monoclinic Zn6Cu2Mn (C2/m), (010) surface plane, 3.8 Å thin film by vdW-DF-cx (remark: not the ground state; doubtful: it includes the strain energy of another functional's geometry) -> surface energy 1.82 J/m²